Calculations on Tl2HgF4 in No. 65 with r2SCAN+rVV10 yield a net magnetic moment μ of 0.00 μ_B/atom.

Calculations on zinc blende magnesium sulfide with DFT-r2SCAN yield a heat of formation of -1.65 eV atom⁻¹. As measured, MgS (Fm-3m) has a formation enthalpy of -346 kJ/mol (298.15 K).

With PBEsol+DMFT at 600 K with a fixed double counting, we obtain for t-triiron boride in No. 82 (double counting: fixed, kelvin: 600) a relative DMFT spectral weight of the magnetic ions at the poorer gap edge (taken as 0 for no gap or a gap set by a wide band) of 0.0 %.

With r2SCAN+U+rVV10, we obtain for RbMnCl3 in Pnma a net magnetic moment μ of 0.00 μ_B/atom.